Q: What does VASP (PBEsol with hybrid band edges) give for Nb-doped MoS2 (10^20.7 cm⁻³) grown at 1100 °C with an anion share of 0.7 (remark: in holes, at the solubility limit)?
A: The common logarithm of the doping limit per cubic centimetre is 19.98.